{"compound": "diamond cubic silicon", "space_group": "Fd3̄m, cubic", "system": "interstitial Nb (Nbᵢ), charge +1, spin 1, about C3v symmetry, nucleus: Si with 4 Si at 2.35 to 2.36 Å, 4.52 Å from the atom with the most spin, mean of 3 alike", "method": "DD-PBE0 on HSE06 geometries", "remark": "sensitive to the k-mesh; the isotropic part lacks core polarization", "Fermi-contact hyperfine coupling a for silicon-29 [MHz]": 3.47, "A_dip(²⁹Si) (A∥ = A_iso + 2A_dip) [MHz]": 0.24}